Computed values

ordered Ba2In2.5Ga0.5Si (space group Imm2) by r2SCAN → mean density of states in a window of roughly ±0.4 eV centred on EF 0.465 states/eV per atom, Γ-point frequency of the computational cell's topmost phonon branch 260.5 1/cm
V3C2Si (space group P63/mmc) by vdW-DF2 → mean density of states in a window of roughly ±0.4 eV centred on EF 0.799 states/eV per atom
Au3Sn6BiSb2 (space group C2/m) by WC → mean density of states in a window of roughly ±0.4 eV centred on EF 0.472 states/eV per atom
Ge4As7N (space group R3) by HSE06 → mean density of states in a window of roughly ±0.4 eV centred on EF 0.279 states/eV per atom
CaZn2GaAl (space group C2) by LDA → mean density of states in a window of roughly ±0.4 eV centred on EF 0.343 states/eV per atom
Ba2SrCa3Mg6 (space group C2/m) by HISS+SOC → mean density of states in a window of roughly ±0.4 eV centred on EF 0.748 states/eV per atom, energy relative to the composition-weighted average of BaCaMg2 and SrCaMg2 in their P4/mmm forms 0.240 meV/atom
Ni8Al3B (space group P422) by LDA → mean density of states in a window of roughly ±0.4 eV centred on EF 0.678 states/eV per atom
NiSn2 (space group I4/mcm) by PBEsol → mean density of states in a window of roughly ±0.4 eV centred on EF 0.464 states/eV per atom, Γ-point frequency of the computational cell's topmost phonon branch 185.2 1/cm
Nb2C (space group P-3m1) by r²SCAN+SOC → mean density of states in a window of roughly ±0.4 eV centred on EF 0.404 states/eV per atom
ordered CaRu2GeAs0.5P0.5 (space group Amm2) by SCAN+rVV10 → mean density of states in a window of roughly ±0.4 eV centred on EF 0.425 states/eV per atom, energy relative to the composition-weighted average of CaRu2GeAs and CaRu2GeP in their I4mm forms 1.153 meV/atom
Hf2Ti2Al3 (space group P6/mmm) by r²SCAN+rVV10 → mean density of states in a window of roughly ±0.4 eV centred on EF 0.534 states/eV per atom
Cu2NiCo (space group P4/mmm) by r²SCAN+rVV10 → mean density of states in a window of roughly ±0.4 eV centred on EF 0.800 states/eV per atom, spin polarisation in the vicinity of the Fermi level -65.09 %, largest atomic spin magnetic moment 2.086 Bohr magnetons
Nb10FeCo (space group I4/mmm) by WC → mean density of states in a window of roughly ±0.4 eV centred on EF 1.099 states/eV per atom, spin polarisation in the vicinity of the Fermi level 5.04 %, largest atomic spin magnetic moment 1.111 Bohr magnetons
RuCo2NiSi8 (space group P4/mmm), +2% biaxial strain parallel to (001) by HSE06 → mean density of states in a window of roughly ±0.4 eV centred on EF 0.286 states/eV per atom
TaZrN2 (space group P-62m), at the lattice parameters of TaNbN2 by r2SCAN → mean density of states in a window of roughly ±0.4 eV centred on EF 0.454 states/eV per atom
Ta3NiPt (space group Fmm2) by optB86b-vdW → mean density of states in a window of roughly ±0.4 eV centred on EF 0.784 states/eV per atom
Ta5Nb3Au2 (space group Amm2) by HSE06 → mean density of states in a window of roughly ±0.4 eV centred on EF 0.779 states/eV per atom, energy relative to the composition-weighted average of Ta4Au and Nb4Au in their Fmmm forms -3.630 meV/atom
W4Nb (space group P-1) by PBEsol → mean density of states in a window of roughly ±0.4 eV centred on EF 0.421 states/eV per atom, Γ-point frequency of the computational cell's topmost phonon branch 277.3 1/cm
HfVN2 (space group P-6), at the lattice parameters of NbVN2 by vdW-DF2 → mean density of states in a window of roughly ±0.4 eV centred on EF 0.675 states/eV per atom
In5N2PAs2 (space group Imm2) by N12 → mean density of states in a window of roughly ±0.4 eV centred on EF 0.047 states/eV per atom
Ni2PtSe6 (space group R-3) by r²SCAN+D3(BJ) → mean density of states in a window of roughly ±0.4 eV centred on EF 0.394 states/eV per atom, Γ-point frequency of the computational cell's topmost phonon branch 273.6 1/cm, energy relative to the composition-weighted average of NiSe2 and PtSe2 in their P-3m1 forms 8.751 meV/atom
TaRe3S4Se4 (space group P3m1) by LDA → mean density of states in a window of roughly ±0.4 eV centred on EF 0.757 states/eV per atom, largest atomic spin magnetic moment 0.000 Bohr magnetons
Ti2C (space group Fd-3m) by HSE06 → mean density of states in a window of roughly ±0.4 eV centred on EF 0.351 states/eV per atom
ordered PtS0.6SeTe0.4 (space group P3m1), pressure: 4 GPa by optB88-vdW → mean density of states in a window of roughly ±0.4 eV centred on EF 0.294 states/eV per atom
HfCoNiIn (space group I-4m2) by HSE06 → mean density of states in a window of roughly ±0.4 eV centred on EF 0.142 states/eV per atom, spin polarisation in the vicinity of the Fermi level 81.74 %, largest atomic spin magnetic moment 1.774 Bohr magnetons
Ti3Ta2NbMo3Al3 (space group Cmm2) by r2SCAN → mean density of states in a window of roughly ±0.4 eV centred on EF 0.524 states/eV per atom, Γ-point frequency of the computational cell's topmost phonon branch 330.4 1/cm, energy relative to the composition-weighted average of TiNbMoAl and TiTaMoAl in their P4mm forms 0.376 meV/atom
ScMnFeCo3 (space group R3m) by PBEsol → mean density of states in a window of roughly ±0.4 eV centred on EF 1.015 states/eV per atom, spin polarisation in the vicinity of the Fermi level -30.98 %, Hill-averaged shear modulus GH 67.03 GPa, E_VRH 175.4 GPa, Γ-point frequency of the computational cell's topmost phonon branch 388.6 1/cm, largest atomic spin magnetic moment 3.494 Bohr magnetons
Pt9AlGa2 (space group P-3m1) by mBEEF → mean density of states in a window of roughly ±0.4 eV centred on EF 0.504 states/eV per atom, energy relative to the composition-weighted average of Pt3Al and Pt3Ga in their Pm-3m forms 1.167 meV/atom
Al (space group R-3m) by WC → mean density of states in a window of roughly ±0.4 eV centred on EF 0.393 states/eV per atom
W2TiMoSe8 (space group Pmm2), +0.75% shear strain between [010] and [100] by MS-B86bl → mean density of states in a window of roughly ±0.4 eV centred on EF 0.321 states/eV per atom
Lu6P3TeSe2 (space group C2/m) by PBEsol → mean density of states in a window of roughly ±0.4 eV centred on EF 0.306 states/eV per atom, Hill-averaged shear modulus GH 57.84 GPa, E_VRH 142.6 GPa, Poisson's ratio νH in the Hill approximation 0.233, polycrystalline longitudinal sound velocity 4.268 km/s, vt (polycrystal) 2.520 km/s
Ca3Ga6BiSb2 (space group C2/m) by TM → mean density of states in a window of roughly ±0.4 eV centred on EF 0.415 states/eV per atom